Computed values

Q: What does PBEsol give for Nb5TaIr2 (P-4m2)?
A: The electron-phonon resistivity at 300 K is 39.1 μΩ cm.

Task: estimate the r²SCAN result for Ti₃TaGa₂C₂ (P3m1).
Answer: electron-phonon resistivity at 300 K 31.0 μΩ cm